First-principles data

clean (111) surface of copper, reaction Hf(NMe2)4 → Hf(NMe2)3* + NMe2* (Hf(NMe2)4 = tetrakis(dimethylamido)hafnium) at a full inhibitor layer of methanethiol (bound by MeSH → CH3S* + ½ H2; 6.1 per nm²), less one molecule per cell,, supercell area 1.48 nm², p_gas = 10 Pa / transition-state theory on r2SCAN+rVV10 (remark: not checked against measurements; the inhibitors move aside, over an unknown barrier; with estimated vibrations) / log10 A (s⁻¹), reaction from the adsorbed state, 250 °C 13.1 / log10 of the surface reaction rate constant relative to the adsorbed state, k in s⁻¹, T = 250 °C 6.4
atomic Cl adsorbed on bare C54-TiSi2(001), coverage 0.64 per nm² / r2SCAN+rVV10 (remark: the clean slab may have lower forms; the thin slab distorts; the surface is metastable, as it has a lower form; a bond of the surface opens) / adsorption-induced deformation energy of the surface 0.52 eV / adsorbate-surface interaction energy E_int at the adsorbed geometry -4.74 eV / nonlocal correlation contribution to the adsorption energy (dispersion) -0.12 eV / adsorption ΔZPE 0.03 eV / largest harmonic wavenumber of the adsorbed species 292 cm^-1
aqueous-phase reaction of HF2⁻ with SiH2(OH)-SiH2OH (Si cluster model) that breaks the Si-Si bond, plus 3 explicit H2O, etchant conc. 1 M, proceeding associatively on a path other than the lowest found / ωB97M-V/SMD//B3LYP-D4 (remark: this method missed its lab check) / ΔG‡(25 °C, largest rise from reactants or any earlier minimum) 70.6 kJ/mol
Si3N4 on the polar faces of Al0.25Ga0.75N, N atom (bonded to 1 Si at 1.84 Å, 1 Al at 1.91 Å and 2 Ga at 1.98 to 2.06 Å; 5.1 Å from the defect's centre; 0.7 Å into the Al0.25Ga0.75N from the interface at the N face (000-1) of Al0.25Ga0.75N) at an N vacancy (charge +2; spin moment 1 μB; 1.8 Å into the amorphous Si3N4 from the interface at the N face (000-1) of Al0.25Ga0.75N) in a stack / HSE06 ΔSCF (remark: atoms' shifts narrowly missed their lab check; one small model of the interface; the mean of any spin-split line; not converged with the cell's size) / ΔBE (N 1s, same atom, with defect minus without) 2.45 eV
beta-Ga2O3, vacant Ga site, at the Ga site with 4 O neighbors (average distance 1.84 Å), spin moment 2 μB in the -1 charge state and 1 μB in the -2 charge state, with the -1 charge state in a metastable structure / hybrid DFT (HSE06) (remark: one charge is never the lowest (negative U); the host also self-traps holes; such energies were too low in their lab check) / vertical photoluminescence energy for hole capture at charge -2 0.47 eV / Franck-Condon photoionization energy for hole release from charge -1 2.90 eV
O_i in amorphous InGaZnO4 generated with a cooling rate of 3 K/ps, charge -2, as an oxide ion, with O bonded to Ga at 1.89 Å, Zn at 1.92 Å, In at 2.14 Å / DFT (r2SCAN) (remark: a learned potential made the glass) / highest local vibrational mode frequency of the defect (harmonic, frozen host) 600 cm^-1 / net Bader charge of that oxygen atom -1.32 e
Si-terminated fluorite CoSi2(111) under a thin melt-quenched TaN layer, overlayer of 44 atoms/nm², averaged over 2 samples, substrate cut with its top layer 0.77 Å above the next (Co) layer, surface cell area 147 Å² / r2SCAN + Boltzmann transport (remark: this method missed its lab check on pure metals; a learned potential made the layer) / surface diffuseness 1 − p (0 = fully specular) 0.740 / surface-scattering contribution to the resistivity–thickness product per surface, thick-film limit 13.98 μΩ cm nm
sphalerite-type Al0.67Sc0.33N with Lu occupying 12.5% of the cation sublattice, stress-free, Al26Sc16Lu6N48 SQS supercell, one configuration / DFT (r2SCAN) (remark: not checked against measurements) / lattice parameter a 4.628 Å